Computed values

CCSD(T)//ωB97X-D3(BJ) gives the homogeneous gas reaction in which SiF4 and SiH2Cl2 swap ligands to yield SiHF3 and SiHCl2F (remark: not checked against measurements) a ΔH of reaction at 298 K of 1.8 kJ/mol.

ωB97M-V//ωB97X-D3(BJ) gives the homogeneous gas reaction in which RuHCl(CO)3 and AlH3 swap ligands to yield RuH2(CO)3 and AlH2Cl (remark: not checked against measurements) a ΔH of reaction at 298 K of -71.9 kJ/mol, a Gibbs free energy of reaction at 100 °C and 1 bar of -77.8 kJ/mol, a Gibbs free energy of reaction at 200 °C and 1 bar of -79.8 kJ/mol, a Gibbs free energy of reaction at 300 °C and 1 bar of -81.8 kJ/mol and a Gibbs free energy of reaction at 400 °C and 1 bar of -83.8 kJ/mol.

PBE0-D3(BJ)//ωB97X-D3(BJ) predicts that the gas-phase silylation Ni(dmap)2 + SiH2Cl2 → Ni(SiHCl2)(dmap) + Hdmap (Hdmap: 1-dimethylamino-2-propanol, dmap: 1-dimethylamino-2-propoxide) (remark: not checked against measurements; a ground state's spin is unsure) has a ΔH of reaction at 298 K of 98.1 kJ/mol.

PBE0-D3(BJ)//ωB97X-D3(BJ) gives the gas-phase ligand exchange IrHF5 + SiH4 → IrH2F4 + SiH3F (remark: not checked against measurements; a species has a lower, rearranged form; strong spin-orbit coupling is left out) a ΔH of reaction at 298 K of -247.2 kJ/mol.

PW6B95-D3(BJ)//ωB97X-D3(BJ) predicts that the gas-phase abstraction Nb((CH3)3CN)(N(CH3)2)3 + OH → Nb(CH3C(CH2)(CH3)N)(N(CH3)2)3 + H2O (remark: the same calculation in ωB97M-V missed its lab check on transition metals' reaction enthalpies) has a ΔH of reaction at 298 K of -56.3 kJ/mol.

ωB97M-V//ωB97X-D3(BJ) gives the gas-phase exchange reaction Ti(N(CH3)2)4 + BCl3 → Ti(N(CH3)2)3Cl + BCl2N(CH3)2 (remark: not checked against measurements) a ΔH of reaction at 298 K of -175.1 kJ/mol, a Gibbs free energy of reaction at 100 °C and 1 bar of -175.7 kJ/mol, a Gibbs free energy of reaction at 200 °C and 1 bar of -176.4 kJ/mol, a Gibbs free energy of reaction at 300 °C and 1 bar of -177.1 kJ/mol and a Gibbs free energy of reaction at 400 °C and 1 bar of -177.9 kJ/mol.

PBE0-D3(BJ)//ωB97X-D3(BJ) predicts that the gas-phase insertion Sn(CH3)4 + SiHCl → Sn(SiHClCH3)(CH3)3 has a ΔH of reaction at 298 K of -248.4 kJ/mol.

r2SCAN-D4//ωB97X-D3(BJ) gives the gas-phase oxidative addition Pt(CH3)2(cod) + HBr → PtH(CH3)2(cod)Br (cod: 1,5-cyclooctadiene) (remark: the same calculation in ωB97M-V missed its lab check on transition metals' reaction enthalpies; the path may end in a higher isomer of the product) a ΔH of reaction at 298 K of -33.1 kJ/mol.

PBE0-D3(BJ)//ωB97X-D3(BJ) gives the homogeneous gas reaction in which SiH2I2 and In(CH3)3 swap ligands to yield SiHI2CH3 and InH(CH3)2 (remark: not checked against measurements) a ΔH of reaction at 298 K of -38.4 kJ/mol.

CCSD(T)//ωB97X-D3(BJ) gives the homogeneous gas reaction in which HfCl4 and In(CH3)3 swap ligands to yield Hf(CH3)Cl3 and In(CH3)2Cl (remark: not checked against measurements) a ΔH of reaction at 298 K of 26.1 kJ/mol.

r2SCAN-D4//ωB97X-D3(BJ) predicts that the gas-phase protolysis MoH2Cp2 + CH3CH2OH → MoH(CH3CH2O)Cp2 + H2 (remark: the same calculation in ωB97M-V missed its lab check on transition metals' reaction enthalpies) has a ΔH of reaction at 298 K of 10.1 kJ/mol.

ωB97M-V//ωB97X-D3(BJ) gives the gas-phase protolysis ZrCl2F2 + HF → ZrClF3 + HCl (remark: this method missed its lab check on transition metals' reaction enthalpies) a ΔH of reaction at 298 K of -25.9 kJ/mol, a Gibbs free energy of reaction at 100 °C and 1 bar of -25.7 kJ/mol, a Gibbs free energy of reaction at 200 °C and 1 bar of -25.8 kJ/mol, a Gibbs free energy of reaction at 300 °C and 1 bar of -25.9 kJ/mol and a Gibbs free energy of reaction at 400 °C and 1 bar of -26.0 kJ/mol.

PBE0-D3(BJ)//ωB97X-D3(BJ) predicts that the gas-phase abstraction Mo(PhEt)2 + CH3 → Mo(cyclo[C(CH2CH2)CHCHCHCHCH])(PhEt) + CH4 (PhEt: ethylbenzene) (remark: the same calculation in ωB97M-V missed its lab check on transition metals' reaction enthalpies) has a ΔH of reaction at 298 K of -17.0 kJ/mol.

PW6B95-D3(BJ)//ωB97X-D3(BJ) gives the gas-phase abstraction Zr(N(CH3)2)4 + CH3 → Zr(CH3NCH2)(N(CH3)2)3 + CH4 (remark: the same calculation in ωB97M-V missed its lab check on transition metals' reaction enthalpies) a ΔH of reaction at 298 K of -82.5 kJ/mol.

r2SCAN-D4//ωB97X-D3(BJ) gives the gas-phase oxidative-addition pathway from Ni(CO)3 + Cl2 to NiCl2(CO)3 (remark: the same calculation in ωB97M-V missed its lab check on transition metals' reaction enthalpies) a ΔH of reaction at 298 K of -112.4 kJ/mol.

ωB97M-V//ωB97X-D3(BJ) gives the gas-phase protolysis Ru(dmpd)2 + N2H4 → Ru(NH2NH)(dmpd) + Hdmpd (Hdmpd: 2,4-dimethyl-1,3-pentadiene, dmpd: 2,4-dimethylpentadienyl) (remark: this method missed its lab check on transition metals' reaction enthalpies) a ΔH of reaction at 298 K of 119.2 kJ/mol, a Gibbs free energy of reaction at 100 °C and 1 bar of 93.6 kJ/mol, a Gibbs free energy of reaction at 200 °C and 1 bar of 87.2 kJ/mol, a Gibbs free energy of reaction at 300 °C and 1 bar of 80.9 kJ/mol and a Gibbs free energy of reaction at 400 °C and 1 bar of 74.7 kJ/mol.